Q³ α-cristobalite SiO2(101) surface (4.9 SiOH nm⁻²), those unreacted O-H bonds that were held in place (6 per cell) around the step O-Hf(C5H5)(NMe2)(OH)* + H2O → O-Hf(C5H5)(OH)2* + HNMe2 (earlier: HfCp(NMe2)3 binds at O-H and loses NMe2 as HNMe2, then H2O replaces the grafted group's NMe2 with OH, releasing HNMe2), 1.6 nm² surface cell / finite-field PBEsol (remark: not checked against measurements; each bond is taken as a local mode) / summed infrared intensity of their stretches (before the step, field normal to the surface) 279 km/mol